SbAs2 in C2/m; r2SCAN+rVV10; depth of the monolayer conduction band minimum below the vacuum level: 3.94 eV; monolayer thickness excluding van der Waals radii: 1.76 angstrom; d_interlayer (bulk): 3.72 angstrom; distance of closest approach between atoms of different layers: 3.20 angstrom
orthorhombic PtOF2 in Pca21, No. 29; r2SCAN+rVV10; depth of the monolayer conduction band minimum below the vacuum level: 8.22 eV; monolayer thickness excluding van der Waals radii: 5.71 angstrom; strain ε of the layer when freed from the bulk: 0.0 %; d_interlayer (bulk): 7.48 angstrom; distance of closest approach between atoms of different layers: 2.64 angstrom
ReTe2 in P-1; r2SCAN+rVV10; depth of the monolayer conduction band minimum below the vacuum level: 3.76 eV; monolayer thickness excluding van der Waals radii: 4.13 angstrom; d_interlayer (bulk): 7.05 angstrom; distance of closest approach between atoms of different layers: 3.85 angstrom
orthorhombic SrAu2SnS4 in I222, No. 23; r2SCAN+rVV10; depth of the monolayer conduction band minimum below the vacuum level: 3.74 eV; monolayer thickness excluding van der Waals radii: 2.94 angstrom; d_interlayer (bulk): 4.02 angstrom; distance of closest approach between atoms of different layers: 3.11 angstrom
TaMoS4 in Pm; r2SCAN+rVV10; depth of the monolayer conduction band minimum below the vacuum level: 6.00 eV; monolayer thickness excluding van der Waals radii: 3.12 angstrom; strain ε of the layer when freed from the bulk: 0.0 %; d_interlayer (bulk): 6.08 angstrom; distance of closest approach between atoms of different layers: 3.52 angstrom
monoclinic HfTeS4 in C2/m, No. 12; r2SCAN+rVV10; depth of the monolayer conduction band minimum below the vacuum level: 4.67 eV; monolayer thickness excluding van der Waals radii: 2.95 angstrom; strain ε of the layer when freed from the bulk: 0.0 %; d_interlayer (bulk): 5.86 angstrom; distance of closest approach between atoms of different layers: 3.58 angstrom
PuO2(SeO3) in P21/m; r2SCAN+rVV10; depth of the monolayer conduction band minimum below the vacuum level: 5.73 eV; net magnetic moment of the monolayer: 2 μB per formula unit; monolayer thickness excluding van der Waals radii: 3.21 angstrom; d_interlayer (bulk): 5.27 angstrom; distance of closest approach between atoms of different layers: 2.85 angstrom
rhombohedral ordered Hf0.25Zr0.75S2 in R-3m, No. 166; r2SCAN+rVV10; depth of the monolayer conduction band minimum below the vacuum level: 5.27 eV; monolayer thickness excluding van der Waals radii: 2.88 angstrom; strain ε of the layer when freed from the bulk: 0.0 %; d_interlayer (bulk): 6.00 angstrom; distance of closest approach between atoms of different layers: 3.76 angstrom
tetragonal BaIrGa in P4/nmm, No. 129; r2SCAN+rVV10; depth of the monolayer conduction band minimum below the vacuum level: 2.02 eV; monolayer thickness excluding van der Waals radii: 4.96 angstrom; strain ε of the layer when freed from the bulk: -0.7 %; d_interlayer (bulk): 8.01 angstrom; distance of closest approach between atoms of different layers: 4.37 angstrom
rhombohedral SiAsTe3 in R-3, No. 148; r2SCAN+rVV10; depth of the monolayer conduction band minimum below the vacuum level: 3.84 eV; monolayer thickness excluding van der Waals radii: 3.72 angstrom; strain ε of the layer when freed from the bulk: -0.3 %; d_interlayer (bulk): 7.08 angstrom; distance of closest approach between atoms of different layers: 4.08 angstrom
orthorhombic CeS3 in Cmcm, No. 63; r2SCAN+rVV10; depth of the monolayer conduction band minimum below the vacuum level: 5.57 eV; monolayer thickness excluding van der Waals radii: 6.00 angstrom; d_interlayer (bulk): 9.08 angstrom; distance of closest approach between atoms of different layers: 3.69 angstrom
triclinic Tl2IF5 in P-1, No. 2; r2SCAN+rVV10; depth of the monolayer conduction band minimum below the vacuum level: 2.99 eV; monolayer thickness excluding van der Waals radii: 3.65 angstrom; d_interlayer (bulk): 5.80 angstrom; distance of closest approach between atoms of different layers: 2.99 angstrom
monoclinic Cd2ZrF8·6H2O in C2/c, No. 15; r2SCAN+rVV10; depth of the monolayer conduction band minimum below the vacuum level: 1.60 eV; monolayer thickness excluding van der Waals radii: 6.56 angstrom; d_interlayer (bulk): 5.86 angstrom; distance of closest approach between atoms of different layers: 1.64 angstrom
rhombohedral AcMgPbI in R-3m, No. 166; r2SCAN+rVV10; depth of the monolayer conduction band minimum below the vacuum level: 3.43 eV; monolayer thickness excluding van der Waals radii: 11.61 angstrom; strain ε of the layer when freed from the bulk: 0.0 %; d_interlayer (bulk): 14.84 angstrom; distance of closest approach between atoms of different layers: 4.28 angstrom
BaBi2O4 in R-3m; r2SCAN+rVV10; depth of the monolayer conduction band minimum below the vacuum level: 1.53 eV; monolayer thickness excluding van der Waals radii: 6.61 angstrom; strain ε of the layer when freed from the bulk: -0.3 %; d_interlayer (bulk): 10.10 angstrom; distance of closest approach between atoms of different layers: 3.48 angstrom
rhombohedral In3TeSe3 in R-3, No. 148; r2SCAN+rVV10; depth of the monolayer conduction band minimum below the vacuum level: 4.93 eV; monolayer thickness excluding van der Waals radii: 6.75 angstrom; strain ε of the layer when freed from the bulk: -0.3 %; d_interlayer (bulk): 9.76 angstrom; distance of closest approach between atoms of different layers: 3.77 angstrom
BiSe2 in C2/m; r2SCAN+rVV10; depth of the monolayer conduction band minimum below the vacuum level: 3.57 eV; monolayer thickness excluding van der Waals radii: 2.84 angstrom; d_interlayer (bulk): 5.47 angstrom; distance of closest approach between atoms of different layers: 3.26 angstrom
monoclinic gallium monotelluride in C2/m, No. 12; r2SCAN+rVV10; depth of the monolayer conduction band minimum below the vacuum level: 3.91 eV; monolayer thickness excluding van der Waals radii: 3.56 angstrom; d_interlayer (bulk): 6.15 angstrom; distance of closest approach between atoms of different layers: 3.92 angstrom
trigonal diarsenic triselenide in P-3m1, No. 164; r2SCAN+rVV10; depth of the monolayer conduction band minimum below the vacuum level: 4.59 eV; monolayer thickness excluding van der Waals radii: 6.42 angstrom; strain ε of the layer when freed from the bulk: 0.0 %; d_interlayer (bulk): 9.51 angstrom; distance of closest approach between atoms of different layers: 3.78 angstrom
orthorhombic boron nitride in Fmm2, No. 42; r2SCAN+rVV10; depth of the monolayer conduction band minimum below the vacuum level: 0.85 eV; monolayer thickness excluding van der Waals radii: 0 angstrom; d_interlayer (bulk): 3.29 angstrom; distance of closest approach between atoms of different layers: 3.37 angstrom
hexagonal tungsten(IV) sulfide in P63/mmc, No. 194; r2SCAN+rVV10; depth of the monolayer conduction band minimum below the vacuum level: 4.00 eV; monolayer thickness excluding van der Waals radii: 3.12 angstrom; strain ε of the layer when freed from the bulk: 0.0 %; d_interlayer (bulk): 6.31 angstrom; distance of closest approach between atoms of different layers: 3.68 angstrom
trigonal InGeS3 in P-31m, No. 162; r2SCAN+rVV10; depth of the monolayer conduction band minimum below the vacuum level: 4.42 eV; monolayer thickness excluding van der Waals radii: 3.38 angstrom; strain ε of the layer when freed from the bulk: 0.0 %; d_interlayer (bulk): 6.55 angstrom; distance of closest approach between atoms of different layers: 3.73 angstrom
triclinic NaInGe2Cl8 in P-1, No. 2; r2SCAN+rVV10; depth of the monolayer conduction band minimum below the vacuum level: 3.25 eV; monolayer thickness excluding van der Waals radii: 5.68 angstrom; d_interlayer (bulk): 6.80 angstrom; distance of closest approach between atoms of different layers: 3.11 angstrom
triclinic AuInSe2 in P-1, No. 2; r2SCAN+rVV10; depth of the monolayer conduction band minimum below the vacuum level: 3.98 eV; monolayer thickness excluding van der Waals radii: 5.66 angstrom; d_interlayer (bulk): 7.60 angstrom; distance of closest approach between atoms of different layers: 3.61 angstrom